* monoclinic HfO2(-111) hydroxylated to 2.3 bridged and 2.3 terminal OH groups/nm², intact adsorbed tBuNH2, θ = 0.76 nm⁻²: r2SCAN on r2SCAN+rVV10 geometries vacuum-level shift upon adsorption (vs. the adsorbate-free surface) -0.55 eV
* β-Si3N4(0001) slab terminated by 6.0 OH and 6.0 NH per square nanometer of surface, intact adsorbed Si2Cl6, θ = 0.67 nm⁻²: r2SCAN on r2SCAN+rVV10 geometries (remark: the surface is metastable, as it has a lower form; partly dissociated, with a bond stretched by over 18%; a bond of the surface opens) vacuum-level shift upon adsorption (vs. the adsorbate-free surface) 0.31 eV
* hydroxylated wurtzite ZnO(10-10) with 3.0 on-top OH, 3.0 μ-OH and 3.0 H2O per square nanometre, adsorbed product of the step O-H* + Hf(NEtMe)4 → O-Hf(NEtMe)3* + HNEtMe, θ = 0.75 nm⁻²: r2SCAN on r2SCAN+rVV10 geometries (remark: the product may have lower forms) vacuum-level shift upon adsorption (vs. the adsorbate-free surface) 0.10 eV
* low-cristobalite SiO2 (101) facet terminated by single silanols at 4.9/nm², adsorbed product of the step O-SiH2(NHtBu)* + OH → O-SiH(NHtBu)(OH)* + H (earlier: SiH2(NHtBu)2 binds at O-H and loses NHtBu as tBuNH2), θ = 0.61 nm⁻²: r2SCAN on r2SCAN+rVV10 geometries (remark: the product may have lower forms) vacuum-level shift upon adsorption (vs. the adsorbate-free surface) -0.35 eV